Simulation summary

[r²SCAN] matlockite-type BaFCl (space group P4/nmm, #129): a-axis length = 4.400 Å, length of lattice vector c = 7.230 Å [experiment: a = 4.39, c = 7.23 Å (E0_1 type)]
[rSCAN] rock-salt MgSe (space group Fm-3m), (001) surface, 10.9 Å film: EA = 3.07 eV
[GGA-PBEsol] ordered ZnTe0.25S0.25Se0.5 (space group Pm, #6): theoretical density = 5.248 g/cm3, average distance from each atom to its closest neighbor = 2.403 Å, a-axis length = 6.581 Å, lattice parameter b = 4.010 Å, length of lattice vector c = 6.943 Å, β angle of the conventional unit cell = 90.00 deg
[DFT-LDA] GeSb2Te4 (space group R3m), Bi substituting for Te (next to 3 Sb), 1 in 16: energy of substitution = 0.15 eV